Crystal	Symmetry	Case	Theory	Remark	Result
Pd3CuZn2	P4/mmm	neutral Pd vacancy (next to 4 Cu, 6 Pd and 4 Zn), 24-atom cell	r2SCAN	-	density of states within about 0.4 eV of the Fermi level 0.285 states/eV per atom
Hf2CSb	R-3m	N substituting for C, 1 in 7	r2SCAN+SOC	-	density of states within about 0.4 eV of the Fermi level 0.486 states/eV per atom
Nb$_4$PdPt$_5$ intermetallic	Cmmm	-	r2SCAN	-	density of states within about 0.4 eV of the Fermi level 0.617 states/eV per atom; energy of mixing from Nb2Pt3 and Nb2Pd3 in the I4/mmm structure 23.22 meV/atom
La$_5$Pt$_2$Sn intermetallic	Fmmm	Sn$_{Pt}^{0}$ defect (site 2 of 2), supercell of 32 atoms	mBEEF	-	density of states within about 0.4 eV of the Fermi level 0.988 states/eV per atom
In$_7$AsSb$_6$	Cm	Sn$_{In}$ defect (site 7 of 7), 1 in every 21 substituted	HSE06	-	density of states within about 0.4 eV of the Fermi level 0.099 states/eV per atom
ScPdGa$_4$ intermetallic	P2$_1$/m	V$_{Pd}^{0}$ defect, supercell of 24 atoms	PBEsol	-	density of states within about 0.4 eV of the Fermi level 0.348 states/eV per atom
vanadium molybdenum silicide VMo$_4$Si$_{10}$	I4/mmm	Sb$_{Si}$ defect (site 5 of 5), x_Sb = 10%	HSE06	-	density of states within about 0.4 eV of the Fermi level 0.097 states/eV per atom
calcium platinum phosphide CaPtP	P-3m1	-	HSE06	doubtful	density of states within about 0.4 eV of the Fermi level 0.455 states/eV per atom
lanthanum cobalt germanide La$_3$Co$_2$Ge$_4$	C2/m	-	HSE06	-	density of states within about 0.4 eV of the Fermi level 0.360 states/eV per atom
calcium platinum gallium silicide Ca$_2$Pt$_4$GaSi$_3$	P-4m2	V$_{Si}^{0}$ defect (4-fold site), supercell of 40 atoms	r2SCAN	-	density of states within about 0.4 eV of the Fermi level 0.475 states/eV per atom
ordered ScAs$_{0.25}$Sb$_{0.75}$	Cmmm	-	LDA	-	density of states within about 0.4 eV of the Fermi level 0.213 states/eV per atom
Ti$_5$Ga$_{11}$ intermetallic	P4mm	Cd$_{Ga}$ defect (site 7 of 7), x_Cd = 4.55%	HSEsol	-	density of states within about 0.4 eV of the Fermi level 0.273 states/eV per atom